Simulation summary

- monoclinic CdSr2Br2Cl4 (C2): the Bethe-Salpeter equation (on r2SCAN's bands) lowest singlet exciton binding energy from the Bethe–Salpeter equation 0.469 eV
- CsSnF3 (R3c): the Bethe-Salpeter equation (on r2SCAN's bands) lowest singlet exciton binding energy from the Bethe–Salpeter equation 1.024 eV, splitting between the lowest singlet and the lowest bright exciton 0.000 meV, total oscillator strength density of the lowest-lying bright exciton 6.13 per nm³, f_osc (first bright exciton, optimal polarization) 9.2 per nm³, singlet–triplet energy gap ΔEST 1057.2 meV